Compound & Case & Theory & Remark & Core-level C 1s binding-energy shift (relative to C bonded to 2 H, O and C in gaseous Hf(OEt)4) [eV] & Initial-state part of the C 1s shift (relative to C bonded to 2 H, O and C in gaseous Hf(OEt)4) [eV] & Final-state (screening) part of the C 1s shift (relative to C bonded to 2 H, O and C in gaseous Hf(OEt)4) [eV] \\
\hline
amorphous SiO₂ bearing 4.1 OH groups per square nanometer & C atom (in C8H20HfO4; bonded to 2 H, O and C; C-O 1.45 Å, C-C 1.51 Å) of reacted Hf(OEt)4 (split into C6H15HfO3 (on O) and C2H5O (on Si)), at a coverage of 0.34/nm² & r2SCAN ΔSCF on r2SCAN+rVV10 geometries & not checked against measurements; one small patch, and a learned potential made the glass; the surface is metastable, as it has a lower form; other products may be lower & 0.39 & 1.07 & -0.68 \\